Simulation summary

1. AgAlS₂ in P3m1, No. 156, +0.5% biaxial strain in the (10-10) plane: PET-OMAD-S (machine-learned potential) lowest optical phonon at the zone centre (negative if imaginary) 45.25 cm⁻¹
2. NiAs-type BaO in P6₃/mmc, No. 194, -3% biaxial strain in the (11-20) plane: LDA lowest optical phonon at the zone centre (negative if imaginary) 94.38 cm⁻¹
3. La₂NPtZn in P4/mmm, No. 123: HSE06 (remark: without LO-TO splitting) top optical phonon 601 cm⁻¹
4. CsSe₄TeTl in Cm, No. 8: PBEsol (remark: doubtful) static permittivity 25